Calculated properties

## O vacancy near the interface, SiO₂ on Si₃N₄, a-SiO₂ side, 5.1 Å from interface 1, site with 2 Si nearest neighbors
HISS results
remark: one site in one model; a metastable level in HSE06; includes a wider rearrangement of the stack; the same calculation in HSE06 missed its lab check
thermodynamic transition level ε(+1/0) relative to the valence band maximum of amorphous Si₃N₄: 1.60 eV